Computed values

Task: estimate the rev-vdW-DF2 result for VHfCN in R3m (+1.5% uniaxial strain along [1-100]).
Answer: density of states within about 0.2 eV of the Fermi level 0.467 states/eV per atom and mean Fermi velocity 3.858 10⁵ m/s

Task: estimate the AM05 result for the lanthanum molybdenum carbide La2Mo2C3 in C2/m.
Answer: density of states within about 0.2 eV of the Fermi level 0.415 states/eV per atom

Task: estimate the vdW-DF3-opt2 result for NbNiSi3 in Cmmm (+0.8% uniaxial strain along [001]).
Answer: density of states within about 0.2 eV of the Fermi level 0.501 states/eV per atom

Q: What does AM05 give for Ti2Ag5 intermetallic in I4/mmm (uniaxial strain ε = +1.5% along [100])?
A: The density of states within about 0.2 eV of the Fermi level is 0.423 states/eV per atom.

Q: What does DFT (LDA) give for Ta4Pt5Pd intermetallic in P4/mmm (in the V4Pt5Pd lattice)?
A: The density of states within about 0.2 eV of the Fermi level is 0.567 states/eV per atom.

Q: What does LAK give for MnFe3 intermetallic in R-3m?
A: The density of states within about 0.2 eV of the Fermi level is 0.634 states/eV per atom, the mean Fermi velocity is 4.211 10⁵ m/s, the spin polarisation near the Fermi level is -35.63 % and the largest spin moment on one atom is 3.136 μB.

Q: What does DFT (LDA) give for the lanthanum iron telluride La2FeTe in R-3m (in the La2GaTe lattice)?
A: The density of states within about 0.2 eV of the Fermi level is 1.934 states/eV per atom, the mean Fermi velocity is 1.666 10⁵ m/s, the spin polarisation near the Fermi level is -57.41 % and the largest spin moment on one atom is 1.924 μB.

Q: What does AM05 give for CaSn2 in R-3m?
A: The density of states within about 0.2 eV of the Fermi level is 0.218 states/eV per atom and the mean Fermi velocity is 4.768 10⁵ m/s.

Q: What does DFT-HSE06 give for Nb2MoAl intermetallic in Fm-3m?
A: The density of states within about 0.2 eV of the Fermi level is 0.907 states/eV per atom, the mean Fermi velocity is 3.578 10⁵ m/s, the elastic constant C11 is 162.2 GPa, the elastic constant C12 is 209.8 GPa and the elastic constant C44 is 77.59 GPa.

Task: estimate the DFT-PBEsol result for C15 NbCr2 in Fd-3m.
Answer: density of states within about 0.2 eV of the Fermi level 1.172 states/eV per atom

Task: estimate the DFT-PBEsol result for W4V3 intermetallic in R-3m.
Answer: density of states within about 0.2 eV of the Fermi level 0.720 states/eV per atom, shear modulus (Hill average) 95.06 GPa, Young's modulus (Hill average) 255.2 GPa, elastic constant C11 389.5 GPa, elastic constant C12 199.9 GPa and elastic constant C13 217.4 GPa

Q: What does N12 give for h-Al2Ti?
A: The density of states within about 0.2 eV of the Fermi level is 0.435 states/eV per atom.